TaAs (I41md), Hf substituting for Ta, 1 in 18 by r²SCAN => calculated E_gap (HOMO-LUMO) 0.000 eV
ilmenite-type CuVO3 (R-3), Ir substituting for Cu, 1 in 8 by r²SCAN => calculated E_gap (HOMO-LUMO) 0.000 eV
MnIn2TeO8 (Cmmm, No. 65), Pb_In, 1 in 4 by r²SCAN+rVV10 => calculated E_gap (HOMO-LUMO) 0.209 eV
stannite Cu2CdSnSe4 (I-42m), Sc substituting for Sn, 1 in 4 by LDA => calculated E_gap (HOMO-LUMO) 0.000 eV